DFT results

compound	system	theory	remark	result
silicon	S(Si)–In(Si) center, q = 0, S = 1/2, approximately C_3v symmetry	r2SCAN on HSE06 geometries	probably depends on the cell's size	total net spin on indium atoms 0.01 electrons; total net spin on sulfur atoms 0.04 electrons; total net spin on silicon atoms 0.95 electrons
bixbyite indium oxide	N(O)–Mg(In) center, charge state +2, S = 1, In site with 6 O neighbors at 2.19 Å on average, approximate C1 symmetry	r2SCAN on HSE06 geometries	-	total net spin on indium atoms 0.05 electrons; total net spin on magnesium atoms 0.01 electrons; total net spin on nitrogen atoms 1.22 electrons; total net spin on oxygen atoms 0.73 electrons
indium phosphide	P(In)–P(In) center, charge state -1, total spin 1/2, approximate point group C1	DD-PBE0 on HSE06 geometries	this charge is never the stable one	total net spin on indium atoms 0.23 electrons; total net spin on phosphorus atoms 0.77 electrons